DFT results

Experimentally, Co (Fm-3m) has a saturation moment per atom of 1.7 μB (fcc, bulk phase value).
Task: estimate the PBE result for fcc cobalt metal.
Answer: net magnetic moment 1.65 μB per atom

In experiments on unstrained CdS (P63mc), the band gap is 2.4 eV (bulk).
Q: What does HSE06@PBE give for wurtzite cadmium(II) sulfide (No. 186) (under +6.75% shear between [0001] and [1-100])?
A: The calculated band gap is 2.01 eV.